First-principles data

A sheet of SeTeTi was studied in DFT-LDA, where its N(E) within ~0.2 eV of E_F equals 0.521 states/eV per atom. Within r2SCAN meta-GGA, BRe3 [No. 63] (uniaxial [100] strain of -1%) is found to have a N(E) within ~0.2 eV of E_F of 0.511 states/eV per atom, a strain energy per atom of 1.708 meV atom⁻¹ and a σ (uniaxial, tension positive) of -4.734 GPa.